Calculated properties

1. orthorhombic BaNi₂Sc₈O₁₅ (Cmc2₁, No. 36): r²SCAN+U number of 5p electrons per barium atom in filled states 5.9, Ba 5p-band center vs. VBM (occupied states) -11.02 eV, number of 3d electrons per nickel atom in filled states 8.2, Ni 3d-band center vs. VBM (occupied states) -2.53 eV, number of 3d electrons per scandium atom in filled states 1.2, Sc 3d-band center vs. VBM (occupied states) -2.62 eV
2. monoclinic Ti₄AuZn₅ (C2/m, No. 12): r2SCAN number of 3d electrons per titanium atom in filled states 3.2, barycentre of the filled part of the Ti 3d band referenced to the Fermi energy -1.45 eV, number of 5d electrons per gold atom in filled states 9.6, barycentre of the filled part of the Au 5d band referenced to the Fermi energy -5.24 eV, number of 3d electrons per zinc atom in filled states 9.9, barycentre of the filled part of the Zn 3d band referenced to the Fermi energy -7.33 eV
3. ScCo6Ge4 (P-6m2): r2SCAN number of 3d electrons per scandium atom in filled states 1.9, barycentre of the filled part of the Sc 3d band referenced to the Fermi energy -2.28 eV, number of 3d electrons per cobalt atom in filled states 8.0, barycentre of the filled part of the Co 3d band referenced to the Fermi energy -1.87 eV, number of 4s electrons per germanium atom in filled states 1.4, barycentre of the filled part of the Ge 4s band referenced to the Fermi energy -9.49 eV
4. BaMg3SiN4 (I41/a): r2SCAN number of 5p electrons per barium atom in filled states 5.9, Ba 5p-band center vs. VBM (occupied states) -11.91 eV, number of 3p electrons per silicon atom in filled states 1.1, Si 3p-band center vs. VBM (occupied states) -3.64 eV, number of 2p electrons per nitrogen atom in filled states 4.9, N 2p-band center vs. VBM (occupied states) -1.98 eV
5. tetragonal Y₂Ni₃AgSn₄ (P4̄m2, No. 115): r2SCAN number of 4d electrons per yttrium atom in filled states 2.1, barycentre of the filled part of the Y 4d band referenced to the Fermi energy -2.29 eV, number of 3d electrons per nickel atom in filled states 9.0, barycentre of the filled part of the Ni 3d band referenced to the Fermi energy -1.86 eV, number of 4d electrons per silver atom in filled states 9.7, barycentre of the filled part of the Ag 4d band referenced to the Fermi energy -5.58 eV
6. rhombohedral Cs₂(PF₆)I (R3̄m, No. 166): r2SCAN number of 2p electrons per fluorine atom in filled states 5.6, F 2p-band center vs. VBM (occupied states) -5.56 eV
7. cubic FeCoGaSi (F4̄3m, No. 216): r2SCAN number of 3d electrons per iron atom in filled states 7.1, barycentre of the filled part of the Fe 3d band referenced to the Fermi energy -2.02 eV, number of 3d electrons per cobalt atom in filled states 8.1, barycentre of the filled part of the Co 3d band referenced to the Fermi energy -2.19 eV, number of 4s electrons per gallium atom in filled states 1.1, barycentre of the filled part of the Ga 4s band referenced to the Fermi energy -8.46 eV
8. rhombohedral La₂Am (R3̄m, No. 166): r2SCAN number of 5d electrons per lanthanum atom in filled states 2.2, barycentre of the filled part of the La 5d band referenced to the Fermi energy -1.03 eV, number of 4f electrons per lanthanum atom in filled states 0.1, barycentre of the filled part of the La 4f band referenced to the Fermi energy -0.77 eV, number of 6d electrons per americium atom in filled states 1.8, barycentre of the filled part of the Am 6d band referenced to the Fermi energy -1.14 eV